harmonic transition-state theory on RPBE//rev-vdW-DF2 gives the reaction Sc(MeCp)3* → Sc(cyclo[C(CH2)CHCHCHCH])(MeCp)2* + H* on Al/Sc-terminated Al3Sc(111) (remark: a bond is so stretched that an adsorbate may be little more than its pieces) a log10 of the reverse rate constant in s⁻¹ at 300 °C, per site at unit coverages of 9.5.